Ti5Nb (space group Cm) / DFT-PBEsol / total magnetic moment per atom 0.00 μB per atom
Mg14CdZnO16 (space group P4/mmm) / DFT (r2SCAN) / clamped-ion permittivity ε_∞ computed with the r2SCAN functional 3.22
Al2SeS2 (space group I41md) / r2SCAN+rVV10 / enthalpy of formation -1.15 eV per atom
monoclinic NbTeSe (space group P21/m) / r2SCAN+D4 / mean atomic volume 24.6 Å³ per atom
fergusonite yttrium tantalate (space group C2/c), (010) facet / DFT (r2SCAN) / surface formation energy 0.79 J m-2
Zn3Al2S6 (space group R3) / hybrid DFT (HSE06) / computed minimum vertical gap between the valence and conduction bands 3.85 eV
triclinic ordered MnGe0.0625Si0.9375O3 (space group P1) / r2SCAN+U / mean atomic volume 11.5 Å³ per atom
tetragonal InRuSc (space group I4mm) / DFT (r2SCAN) / density ρ 7.99 g/cm³ / energy relative to competing phases -10 meV atom⁻¹ / crystal binding energy relative to isolated atoms 4.75 eV per atom
orthorhombic strontium orthoplumbate (Sr2PbO4) (space group Pbam) / a search for surface states (r2SCAN) (remark: may differ on a face or cut of like energy) / computed intrusion of empty surface bands into the bulk gap 0.00 eV / computed extent of occupied surface states into the band gap 0.23 eV / computed combined extension of occupied and unoccupied surface states into the gap 0.23 eV
tetragonal Fe2B (space group I4/mcm), (312) surface / DFT (r2SCAN) / work function Φ 4.44 eV; vs expt.: Fe2B (I4/mcm): work function = 3.3 eV
hexagonal Hg3Li (space group P63/mmc) / DFT (r2SCAN) / shear modulus of elasticity 7 GPa / Young's modulus of elasticity 20 GPa
orthorhombic lanthanum indate (space group Pnma) / NEVPT2 / energy of the ⁴T2 crystal-field band of trivalent chromium 1.983 eV / position of the Cr³⁺ ⁴T_1(⁴F) absorption band 2.99 eV
hexagonal Sn4Zr5 (space group P63/mcm) / DFT (r2SCAN) / enthalpy of formation -0.65 eV per atom
calcium metagermanate perovskite (space group Pnma), P in an interstitial position (P_i) / the study of a defect (r2SCAN, against HSE06's band edges) / ΔH_f of the defect at E_F = E_VBM + E_g/2 in its most favorable growth limit 4.89 eV / ΔE_f of the interstitial (E_F at mid-gap, μ of the pure element) 1.98 eV
hexagonal Sn3BaO4 (space group P-62c) / hybrid DFT (HSE06) / computed minimum vertical gap between the valence and conduction bands 2.56 eV
aragonite-type lanthanum borate / DFT (r2SCAN) / K_0 113 GPa